CuSrGe [P4/nmm, no. 129], substitutional Li impurity at the Cu site, 1/8 substitution; r²SCAN-L; density of electronic states g(E) within roughly 0.4 eV on either side of the Fermi level: 0.519 states/eV per atom
(0 0 1) WNb surface [P4/nmm, no. 129], film 19.4 angstroms in thickness; hybrid DFT (HSE06); computed VBM–CBM gap: 0.00 eV
CsSrCl3 [P4/mbm], I substituting for Cl (2-fold site), 1 in 18; M05-2X; computed widest band gap in the vicinity of the Fermi level: 8.262 eV; computed ε(lowest unoccupied) − ε(highest occupied): 8.262 eV
12H polytype of CdI2 [P-3m1, no. 164], 2D sheet, 2 layers thick; vdW-DF-cx; EA: 4.06 eV
(1 1 0) Ni4Pt4CoFe surface [P4mm, no. 99], film 5.6 angstroms in thickness; hybrid DFT (HSE06); density of electronic states g(E) within roughly 0.2 eV on either side of the Fermi level: 0.268 states/eV per atom; electron spin polarization in an energy window around E_F: -34.72 %; highest spin magnetic moment among all atomic sites: 3.447 μB
Cr3As [Pm-3n, no. 223]; rev-vdW-DF2; density of electronic states g(E) within roughly 0.4 eV on either side of the Fermi level: 0.904 states/eV per atom
ZnLaC [C2/m, no. 12], substitutional Au impurity at the Zn site, 1/8 substitution; r²SCAN+SOC (remark: doubtful: it includes the strain energy of another functional's geometry); substitution energy: -0.90 eV
W2VB2 [P4/mbm, no. 127], substitutional Ti impurity at the vanadium site, 1/6 substitution; r²SCAN+SOC; density of electronic states g(E) within roughly 0.4 eV on either side of the Fermi level: 0.409 states/eV per atom
GaTi3CN [P-3m1, no. 164], neutral Ti-site vacancy (next to 6 N), 48-atom supercell, referenced to the pure elements; DFT-LDA (remark: doubtful: it includes the strain energy of another functional's geometry); energy of formation: 4.05 eV
InBa2Te4 [P2_1/m, no. 11]; PET-OMat-S (machine-learned potential); bulk modulus: 23 GPa
inverse Heusler Mn2CoAl [F-43m], Na substituting for Al, 1 in 8; PBEsol+DMFT; largest lasting magnetic moment of any d shell in the paramagnetic regime: 2.431 μB; largest unscreened (instantaneous) d-shell local moment: 2.886 μB
WZn2CuO6 [P1, no. 1], neutral O-site vacancy (site 5 of 6), 30-atom supercell, referenced to the pure elements; DFT (PBEsol); energy of formation: 2.74 eV
RuAg2SOF4 [Cm]; rev-vdW-DF2 (remark: doubtful: the cell and its end members may not have kept one structure); ΔH_mix relative to RuAg2O2F4 (C2/m) and RuAg2S2F4 (C2/m): 58.76 meV atom⁻¹
Al2ScYN4 [R3m, no. 160], substitutional Pb impurity at the Y site, 1/4 substitution; DD-PBE0 (remark: doubtful: the moment doesn't fit the electron count, so bands are partly filled on this k-mesh); computed widest band gap in the vicinity of the Fermi level: 0.401 eV; computed ε(lowest unoccupied) − ε(highest occupied): 0.000 eV; total magnetic moment per cell: 0.750 μB; highest spin magnetic moment among all atomic sites: 0.127 μB
CoCeSb2 [P4/nmm, no. 129]; DFT (PBEsol); unit-cell edge length a: 4.314 Å; c: 9.376 Å; D_calc: 8.422 g/cm^3; average distance from each atom to its closest neighbor: 2.803 Å; closest atom–atom distance: 2.547 Å
MoW4Nb [C2/m, no. 12], substitutional Zr impurity at the W site (next to 2 Mo, 1 Nb and 5 W), 1/24 substitution; r²SCAN+D3(BJ)-ATM; substitution energy: 0.41 eV
Co2RhNiMg4Sb4 [I222, no. 23]; hybrid DFT (HSE06); density of electronic states g(E) within roughly 0.4 eV on either side of the Fermi level: 0.264 states/eV per atom; electron spin polarization in an energy window around E_F: 4.53 %; highest spin magnetic moment among all atomic sites: 1.652 μB
TiMnF6 [R-3, no. 148], neutral native Ti interstitial, 32-atom supercell, referenced to the pure elements; r²SCAN+rVV10 (remark: doubtful: it includes the strain energy of another functional's geometry); energy of formation: -0.42 eV
(0 0 1) Ca2SiO4 surface [C2/c, no. 15], film 5.9 angstroms in thickness; r²SCAN+rVV10; EA: 2.27 eV
(1 0 0) TaGeSb surface [P4/nmm, no. 129], film 5.6 angstroms in thickness; hybrid DFT (HSE06); work function Φ: 4.68 eV
HfAu2Al [Fm-3m], Zn substituting for Au, 1 in 16; r²SCAN+SOC (remark: doubtful); substitution energy: 0.87 eV
Sr3Sn2O7 [Cmcm], H substituting for O (site 1 of 4), 1 in 28; r²SCAN+rVV10; substitution energy: 5.17 eV
Sn3Ge7Si2 [C2, no. 5], neutral Sn-site vacancy (next to 2 Ge and 2 Sn), 36-atom supercell, referenced to the pure elements; SCAN (remark: doubtful: it includes the strain energy of another functional's geometry); energy of formation: 1.46 eV
PtMo2Ti [P4_2/mmc, no. 131]; hybrid DFT (HSE06); density of electronic states g(E) within roughly 0.4 eV on either side of the Fermi level: 0.906 states/eV per atom